Simulation summary

At the r2SCAN meta-GGA level, Mg₃MoN₄ (P6̄m2) shows a ΔE_f of -0.64 eV/atom.